Cu3P4S3Br3 (space group Pnma), O on Br's site, site 8d at 0.2 0.05 0.84, in equilibrium with the phases into which the crystal would decompose by r2SCAN with HSE06 band edges => formation energy with Fermi level at valence band top (charge +1) 2.64 eV, formation energy with Fermi level at valence band top (charge 0) 2.98 eV, formation energy with Fermi level at valence band top (charge -1) 4.25 eV